Calculated properties

B diffusion along the (11-21)[1-100] symmetric tilt grain boundary in hcp Ru was studied in DFT-r2SCAN (remark: this method missed its lab check), where its migration barrier of the interstitial B (along [1-100]) equals 1.13 eV and its migration barrier of the interstitial B (along [11-2-6]) equals 1.32 eV. Within DFT-PBEsol, B transport along the coincidence interface of Rh(111) with TaN(0001) of WC type, Ta-terminated (16:13 surface unit cells, twist angle 13.9°, in-plane strain in TaN of 1.5% and 1.5%) (remark: the same calculation in r2SCAN missed its lab check; an idealized interface) is found to have a migration barrier of the interstitial B (along [-101]) of 1.98 eV and a migration barrier of the interstitial B (along [1-21]) of 1.98 eV. Within DFT-r2SCAN, B diffusion along the Σ7 (321)[-111] symmetric tilt grain boundary in fcc Ir (remark: this method missed its lab check) is found to have a migration barrier of the interstitial B (along [-111]) of 0.92 eV and a migration barrier of the interstitial B (along [1-45]) of 1.80 eV. Within RPBE, B diffusion along the coincidence interface of W(110) with N-terminated TiN(111) (matched at 14:13 surface cells, rotated by 0.8°, TiN strained by 0.8% and -2.2%) (remark: the same calculation in r2SCAN missed its lab check; an idealized interface) is found to have a migration barrier of the interstitial B (along [-111]) of 2.66 eV and a migration barrier of the interstitial B (along [1-12]) of 2.66 eV.